First-principles data

[SCAN+rVV10] Ru₂FeCrNb₂ in C2/m, No. 12 (remark: doubtful: it includes the strain energy of another functional's geometry): mixing energy relative to Nb₂CrFe₃ and Nb₂CrRu₃ in the R3̄m structure = -69.36 meV per atom
[vdW-DF-C09] RuFe₂CrNb₂ in C2/m, No. 12 (remark: doubtful: it includes the strain energy of another functional's geometry): mixing energy relative to Nb₂CrFe₃ and Nb₂CrRu₃ in the R3̄m structure = 3.338 meV per atom